Calculated properties

According to derived from G0W0 with the Bethe-Salpeter equation (from r2SCAN), barium diamide (space group C2/m) has a computed mismatch between the optical gap and 3.9 eV of 0.20 eV. According to derived from G0W0 with the Bethe-Salpeter equation (from r2SCAN), the potassium calcium tin oxide K2CaSnO4 (space group P2/m) has a computed mismatch between the optical gap and 3.9 eV of 0.02 eV. According to derived from G0W0 with the Bethe-Salpeter equation (from r2SCAN), the sodium barium hydride NaBaH3 (space group I4/mcm) has a computed mismatch between the optical gap and 3.9 eV of 0.14 eV. At the derived from G0W0 with the Bethe-Salpeter equation (from r2SCAN) level, Rb2Ac2SeS3 (space group R3m) shows a computed mismatch between the optical gap and 3.9 eV of 0.15 eV. According to derived from G0W0 with the Wannier-Mott model (from r2SCAN), the barium zirconium nitride BaZrN2 (space group P4/nmm) has a computed mismatch between the optical gap and 3.9 eV of 1.78 eV. According to derived from G0W0 with the Bethe-Salpeter equation (from r2SCAN), LiBaH3 (space group Pm-3m) has a computed mismatch between the optical gap and 3.9 eV of 0.17 eV.